Computed values

Task: estimate the ωB97M-V/SMD//B3LYP-D4 with no outer waters result for the neutral complex [Pb(C₂H₃O₂)₂(H₂O)] in water (roughly square pyramidal, singlet, ligand bound by 4 carboxyl O; ligand, in any protonation state: acetate).
Answer: smallest Wiberg bond index for carboxy O atoms bound to Pb 0.15, largest Wiberg bond index between Pb and a carboxyl O of the ligand 0.33 and Pb–OH2 Wiberg bond index 0.20